ordered CaAg4Zn0.5Hg0.5 in P-6m2, #187 was studied in PET-MAD-S 1.6 (machine-learned potential), where its cell volume per atom equals 20.9 Å3/atom. MgSn2S3 in I4/mmm, #139 was studied in DFT (r2SCAN), where its cell volume per atom equals 23.3 Å3/atom. Within DFT (r2SCAN), InB3Sb4 in P-4m2, #115 is found to have a cell volume per atom of 21.7 Å3/atom. Cd3STe2 in Imm2, #44 (biaxially strained by -2% in the (001) plane) was studied in AM05, where its cell volume per atom equals 30.3 Å3/atom. TiGe3O8 in C2/m, #12 was studied in rigid-ion Morse (force field), where its cell volume per atom equals 9.7 Å3/atom. Bi2Te2Se in Immm, #71 was studied in DFT-LDA, where its cell volume per atom equals 32.3 Å3/atom. NbNiGe in I4/mmm was studied in r²SCAN+rVV10, where its cell volume per atom equals 14.1 Å3/atom. Within DFT (PBEsol), Mg4Cu4As3P in I4mm is found to have a cell volume per atom of 15.9 Å3/atom.